{"formula": "gas-phase reaction AlBr3(NCMe) → AlBr3 + MeCN", "case": "NCMe: acetonitrile", "xc": "PBE0-D3(BJ)", "length of the Al-N bond to the dissociating ligand before dissociation [Å]": 1.967, "total Wiberg-Mayer bond index to the leaving ligand": 0.43, "relaxed force constant of the dissociating bond [N/m]": 133, "sum of Bader atomic charges over the leaving ligand in the reactant [e]": 0.00, "electronic dissociation energy to frozen fragments [kJ mol⁻¹]": 150}
{"formula": "breaking of the boron–oxygen bond of BF2–OSi(OH)3, a molecular model of borosilicate glass, by solvent water", "case": "neat H₂O, associative path, 3 added explicit H₂O", "xc": "ωB97M-V/SMD//B3LYP-D4", "remark": "this method missed its lab check; no saddle was found, so a constrained structure stands in for it; in ωB97M-V/SMD it lies below a neighboring minimum, so is no barrier from that side", "activation free energy from the separated reactants to the first transition state (B–O bond formation) at 25 °C [kJ mol⁻¹]": 7.1}
{"formula": "pair of neutral Co and Sn atoms in vacuum", "case": "lowest of the calculated electronic states", "xc": "scalar-relativistic r2SCAN", "ε_HOMO(R = 0.7 Å) [eV]": -4.94, "ε_HOMO(R = 0.8 Å) [eV]": -5.77, "ε_HOMO(R = 0.9 Å) [eV]": -5.22, "ε_HOMO(R = 1 Å) [eV]": -5.30, "ε_HOMO(R = 1.1 Å) [eV]": -5.45, "ε_HOMO(R = 1.2 Å) [eV]": -4.23}
{"formula": "low-density amorphous structure of InGaZnO4 at 5.24 grams per cubic centimetre", "case": "Ga atom (bonded to 4 O; 3.07 Å from the defect) at interstitial H (charge -1; as a hydroxyl; nearest metals In at 2.6 Å, In at 2.6 Å, Ga at 2.7 Å, Ga at 2.8 Å and In at 2.8 Å)", "xc": "LAK on r2SCAN geometries", "remark": "such values missed their lab check; a learned potential made the glass; metals trap two of the electrons, and in HSE06 such forms are almost never as stable as charge +1", "⁷¹Ga C_Q [MHz]": 21.0}